DFT results

Within GGA-PBE, orthorhombic BaSrZr₂O₆ in Imm2, no. 44 (remark: doubtful) is found to have a hole mass (harmonic mean over directions) of 2.487 m_e.

Within LDA, monoclinic Be₆TeSe₅ in Cm, no. 8 is found to have a hole mass (harmonic mean over directions) of 0.345 m_e, a highest zone-centre vibration of the computed cell of 567.3 cm⁻¹ and an energy of mixing from BeSe and BeTe in the F-43m structure of 18.54 meV/atom.

Within GGA-PBEsol, rhombohedral ZnCdTi₃O₈ in R3m, no. 160 is found to have a hole mass (harmonic mean over directions) of 1.933 m_e and an energy of mixing from Zn2Ti3O8 and Cd2Ti3O8 in the R-3m structure of 16.55 meV/atom.

WMoSe4 in Pmma was studied in rev-vdW-DF2, where its hole mass (harmonic mean over directions) equals 0.977 m_e.